With MS-B86bl, we obtain for a PbO2(100) slab in Pnma (film 16.3 angstroms in thickness) a density of states N(E) averaged over approximately E_F ± 0.2 eV of 0.145 states/eV per atom.